When trigonal Hf₂ZrCN₂ in #156 is calculated with DFT (PBEsol) (remark: doubtful: it includes the strain energy of another functional's geometry), the E_f is -1.82 eV/atom.
When rhombohedral BiTlSe₂ in #166 is calculated with DFT (r2SCAN) (remark: without LO-TO splitting), the highest Γ-point phonon frequency is 148 cm⁻¹.
We ran PBE0@PBE on cubic zinc oxide in #216 (-1.5% isotropic strain within the (110) plane) and found that its calculated smallest valence-to-conduction band gap at the same k-point is 3.168 eV. In the lab, unstrained ZnO (zinc blende, F-43m) shows a band gap of 3.27 eV.
When rutile-type zirconia is calculated with DFT (PBE), the energy relative to the Pca21 phase is 19.03 meV/atom.